Computed values

[RPBE at r2SCAN's lattice] α-Al2O3 in R-3c, C on Al's site next to Cl on O's site, charge +2, C1 symmetry: average distance between the defect C atom and 3 neighboring O atoms = 1.300 Å